Task: estimate the HSE06+D3 result for IrPTe (Pca21).
Answer: calculated direct gap Eg^dir 2.11 eV, density 10.97 g/cm^3 and energy above the convex hull of competing phases -55 meV per atom

Task: estimate the HSE06 result for CaSiP2 (I-42d).
Answer: calculated direct gap Eg^dir 2.26 eV

Q: What does HSE06+D3 give for CaTeO3 (R-3)?
A: The calculated direct gap Eg^dir is 5.19 eV, the density is 4.34 g/cm^3 and the energy above the convex hull of competing phases is 86 meV per atom.

Task: estimate the HSE06 result for KSrP (Pnma).
Answer: calculated direct gap Eg^dir 2.28 eV

Task: estimate the HSE06 result for NaCaAs (sodium calcium arsenide) (F-43m).
Answer: calculated direct gap Eg^dir 2.43 eV

Q: What does HSE06 give for GaAlPSe (R3m)?
A: The calculated direct gap Eg^dir is 2.02 eV.

Task: estimate the r2SCAN result for LiMgAlF6 (lithium magnesium aluminum fluoride) (R3).
Answer: calculated direct gap Eg^dir 8.84 eV

Q: What does HSE06 give for lithium borocarbide (P63/mmc)?
A: The calculated direct gap Eg^dir is 1.95 eV.

Q: What does HSE06 give for RbAcMo2O8 (rubidium actinium molybdenum oxide) (I-4m2)?
A: The calculated direct gap Eg^dir is 5.33 eV.

Task: estimate the HSE06 result for ScGa3O6 (R3).
Answer: calculated direct gap Eg^dir 5.32 eV

Q: What does HSE06 give for strontium hydride chloride (P4/nmm)?
A: The calculated direct gap Eg^dir is 5.07 eV.

Task: estimate the HSE06 result for CuGeCl3 (R3).
Answer: calculated direct gap Eg^dir 3.21 eV